First-principles data

At the r2SCAN meta-GGA level, the (321) MnIn4 surface (Im-3m) (remark: perhaps lowered by a distortion) shows a surface energy of 0.8 J/m2. At the r2SCAN meta-GGA level, Ru3Si (P4/mmm) shows a formation energy of -0.2 eV/atom. According to DFT (PBEsol), the (100) spinel MgCr2O4 surface (remark: may be polar) has a surface energy of 1.7 J/m2. At the r2SCAN+rVV10 level, pinchite (Hg5O4Cl2) shows a bulk modulus of 69 GPa.